According to DFT (PBEsol), the band of the twist of CH2 bonded to C and Si (mixed with the rock of CH3 bonded to C; the lower in wavenumber of 2 such; one mode per cell) at the reacting site after the step O-H* + Si(nPr)(OMe)3 → O-Si(nPr)(OMe)2* + MeOH on α-cristobalite SiO2(101) with 4.9 single silanols per nm² (1.6 nm² cell) (remark: not checked against measurements; the product may have lower forms; rough, from few k-points) has an absolute IR intensity A per cell (E ∥ surface, both directions summed) of 18 km/mol. According to r²SCAN+rVV10, the band of the rock of GeH3 bonded to Ge (2 modes per cell) at the reacting site after the step GeH4(g) → GeH3* + H* (at neighbouring atoms of two dimers in one row (bare Si and bare Ge)) on (2×1) reconstruction of clean Si(001) (simulation cell of 2.4 nm²) (remark: not checked against measurements; this method's intensities are noisy on Si and Ge, and weak ones by twofold or more; the product may have lower forms) has an IR band intensity per simulation cell (electric field along the surface normal) of 0.9 km/mol.